gaseous TeCl(NEtMe), name: chloro(ethylmethylamido)tellurium
functional: ωB97M-V//ωB97X-D3(BJ)
tellurium 5p content of the orbital vacated by vertical electron removal: 84 %
chlorine 3p content of the orbital vacated by vertical electron removal: 13 %
hole-orbital RMS radius (vertical ionisation): 1.8 angstrom